Simulation summary

a (110)-oriented Pt5Ru3 surface (P4/mmm, no. 123) (9.6 Å film) was studied in DFT (r2SCAN), where its mean distance to the nearest neighbour equals 2.621 Å, its distance between the film's outermost nuclei equals 7.665 Å and its shortest distance between two atoms equals 2.534 Å. Zr5Ru4Cu (P4/mmm) was studied in DFT (PBEsol), where its volume equals 16.9 Å³/atom. A neutral Mg monovacancy (V_Mg) (site 3 of 5) in GaInMg14 (P4/mmm, no. 123) (64-atom cell, from the pure elements) was studied in DFT (PBEsol) (remark: doubtful), where its formation energy equals 0.56 eV. Within optPBE-vdW, Ce substituting for Nb in Cu3Nb2O8 (P-1) (1 in 4) (remark: not the ground state) is found to have a density of states within about 0.4 eV of the Fermi level of 0.378 states/eV per atom, a spin polarisation near the Fermi level of -9.47 %, a net spin moment of the cell of 2.646 μB and a largest spin moment on one atom of 0.504 μB. Within hybrid DFT (HSE06), Mn5WTa4 (P4/mmm, no. 123) (remark: doubtful: it includes the strain energy of another functional's geometry) is found to have a formation energy of 0.46 eV/atom. Within DFT (PBEsol), a neutral Li monovacancy (V_Li) in AlLiRb2H6 (P-3m1, no. 164) (60-atom cell) (remark: doubtful: the moment doesn't fit the electron count, so bands are partly filled on this k-mesh) is found to have a net spin moment of the cell of 0.779 μB and a largest spin moment on one atom of 0.039 μB. Within DFT (PBEsol), a neutral interstitial Cu atom (Cu_i) in Zn4HgTe5 (I-4m2, no. 119) (30-atom cell) is found to have a computed widest gap near the Fermi level of 0.552 eV and a computed gap between filled and empty levels of 0.000 eV. Within DFT (r2SCAN), Hf3BSe3 (P2_1/m, no. 11) is found to have a formation energy of -1.34 eV/atom. Mo at the vanadium position (Mo_V) (site 2 of 4) in V4Ta3HfC8 (Pm, no. 6) (1 in 8) was studied in PET-OMat-S (machine-learned potential), where its substitution energy equals 0.91 eV. Within DFT (PBEsol), Ir2YP2 (P4/nmm, no. 129) is found to have a volume of 15.8 Å³/atom. Within DD-r2SCANH, a neutral In monovacancy (V_In) (site 3 of 3) in Al5In3N8 (Cm, no. 8) (48-atom cell) (remark: doubtful) is found to have a computed widest gap near the Fermi level of 1.623 eV. Within DFT (r2SCAN), neutral antisite Lu on the Y sublattice (Lu_Y) (site 1 of 2) in Lu3Y2LaO9 (Cm, no. 8) (30-atom cell, from the pure elements) is found to have a formation energy of 0.16 eV. A neutral Ag monovacancy (V_Ag) (site 4 of 5) in In3CuAg12 (P4/mmm, no. 123) (32-atom cell) was studied in DFT (r2SCAN), where its mean outward shift of the defect site's first shell of neighbours equals -0.074 Å and its largest shift of a host atom equals 0.241 Å. perovskite TaKO3 was studied in DFT (r2SCAN), where its longitudinal speed of sound in a polycrystal equals 7.476 km/s, its transverse speed of sound in a polycrystal equals 4.397 km/s and its elastic Debye temperature equals 620.9 K. In the lab, it shows a Debye temperature of 594 K (cubic perovskite, from elastic constants). Vanadium at the Ta position (site 2 of 2) in 4Hb-TaSe2 (P6_3/mmc, no. 194) (6.25% V) was studied in HSE06+D3(BJ) (remark: doubtful), where its net spin moment of the cell equals 6.496 μB. Within DFT (r2SCAN), Cr at the B position (Cr_B) (site 2 of 4) in β-B3Si (1 in 24) is found to have a lattice constant a of 8.335 Å, a lattice constant b of 12.86 Å, a lattice constant c of 6.259 Å, a mean distance from the doped site to its 6 nearest neighbours of 2.137 Å and a change in volume per atom of 2.905 %. Within PET-OMat-S+D3(BJ) (machine-learned potential), a neutral C monovacancy (V_C) in Ga3SiCN3 (Pm, no. 6) (32-atom cell, from the pure elements) is found to have a formation energy of 3.45 eV. Within SevenNet-0+D3(BJ) (machine-learned potential), Sr at the Sc position (Sr_Sc) in Al4ScN5 (I-4m2, no. 119) (1 in 5) is found to have a substitution energy of 4.10 eV. Fe4Mn3 (C2/m, no. 12) was studied in DFT (r2SCAN), where its density of states within about 0.2 eV of the Fermi level equals 0.574 states/eV per atom, its spin polarisation near the Fermi level equals -49.58 % and its largest spin moment on one atom equals 3.694 μB. Au2Ni (C2/m, no. 12) was studied in hybrid DFT (HSE06) (remark: doubtful: it includes the strain energy of another functional's geometry), where its formation energy equals -0.02 eV/atom. Within DFT (PBEsol), Ta7ZrC4 (P3m1, no. 156) is found to have a computed band gap of 0.00 eV. Within rev-vdW-DF2, an ultrathin sheet of Hf2S3Te (C2/m, no. 12) (2 layers) is found to have an electron affinity of 5.04 eV. Within PET-MAD-S 1.6+D3(BJ) (machine-learned potential), Cl at the Te position (Cl_Te) (next to 3 Bi and 3 Sb) in BiSb3Te3 (C2/m, no. 12) (1 in 18) is found to have a substitution energy of -0.73 eV. A neutral Rh-on-Ca antisite in Ca2RhZn3 (R-3m) (24-atom cell, from the pure elements) was studied in hybrid DFT (HSE06) (remark: doubtful: it includes the strain energy of another functional's geometry), where its formation energy equals -0.28 eV.